Calculated properties

r2SCAN+rVV10 run on vitreous Zn2SiO4, reaction Si-O + H2 → Si-H + H-O of one molecule with one Si-O bond, at one 1.62 Å bond chosen for a low-energy saddle point, where the Si under attack has 4 O neighbours and the leaving O has 1 Si and 2 Zn, its other bonds lying at 120° and 141° to this one (remark: a learned potential made the glass) finished: zero-point energy correction to the pre-reaction complex energy (relative to the free gas and the empty glass) = 0.15 eV
r2SCAN+rVV10 run on amorphous SiOₓ with x = 1.5 (modelled as Si44O66), reaction Si-O + H2 → Si-H + H-O of one molecule with one Si-O bond, at one 1.63 Å bond picked as typical, with the attacked Si bonded to 3 O and 1 Si, and the leaving O to 2 Si at an angle of 146° to the bond (remark: the glass is a bond-switching model) finished: zero-point energy correction to the pre-reaction complex energy (relative to the free gas and the empty glass) = 0.05 eV, zero-point energy correction to the transition-state energy relative to the free gas and the empty glass = 0.13 eV, reaction-energy zero-point correction ΔZPE (free gas and pristine glass as reference) = 0.25 eV